DFT results

NaCuInGaTe4 in I-4 was studied in GGA-PBEsol, where its E_f equals -0.3 eV per atom.
rhombohedral Hg₂Cu₃S₅ in R3m was studied in GGA-PBEsol, where its E_f equals -0.2 eV per atom.
Within LDA, monoclinic CsNaCdO₂ in C2/m is found to have an E_f of -1.3 eV per atom.
Within LDA, tetragonal BaPbSe₂ in P4/mmm is found to have an E_f of -1.3 eV per atom.
hexagonal Hf₃W₃Ge₂Si in P6̄2m was studied in rMS-RPBEl, where its E_f equals -0.5 eV per atom.
YRu2P2 in I4/mmm was studied in AM05 (remark: doubtful: it includes the strain energy of another functional's geometry), where its E_f equals -1.1 eV per atom.
Within rev-vdW-DF2, trigonal Ba₂SrTe₃ in P3̄m1 is found to have an E_f of -1.8 eV per atom.
TiTaWAg in P4mm was studied in HSE (remark: doubtful: it includes the strain energy of another functional's geometry), where its E_f equals 0.1 eV per atom.
Within HSE, Pd2Ag2Al in I4/mmm is found to have an E_f of -0.6 eV per atom.
Within SG4, tetragonal ZrHfAg in P4/nmm is found to have an E_f of 0.0 eV per atom.
Within optB88-vdW, AlBNAs in Amm2 is found to have an E_f of -0.6 eV per atom.
monoclinic Cu₂CdSnSe₃Te in Cm was studied in LAK (remark: doubtful: it includes the strain energy of another functional's geometry), where its E_f equals -0.4 eV per atom.
Within r²SCAN, trigonal AlAu₂Cu₉ in P3̄m1 is found to have an E_f of -0.1 eV per atom.
Within rev-vdW-DF2, La2Co4B2SiGe in Amm2 (remark: doubtful: it includes the strain energy of another functional's geometry) is found to have an E_f of -0.5 eV per atom.
rhombohedral PbHgZn₂S₄ in R3m was studied in GGA-PBEsol, where its E_f equals -0.5 eV per atom.
rhombohedral LaBiFeAlO₆ in R3 was studied in HSE (remark: not the ground state), where its E_f equals -2.4 eV per atom.